DFT results

When a (11-20) slab of CrMoCN in P3m1 (t_film = 7.0 Å) is calculated with BEEF-vdW, the work function is 4.36 eV.
We ran hybrid DFT (HSE06) on K6Na6BiSb3 in Cm (remark: doubtful: it includes the strain energy of another functional's geometry) and found that its energy of mixing from K3Na3Bi2 and K3Na3Sb2 in the P3m1 structure is -0.221 meV/atom.
When Ta2Nb4CN5 in C2/m is calculated with PET-OMAD-S (machine-learned potential) (remark: without LO-TO splitting), the highest zone-center phonon is 748 cm-1.
When Pt3Al in P4/mbm is calculated with r2SCAN-L, the density of states within about 0.4 eV of the Fermi level is 0.551 states/eV per atom.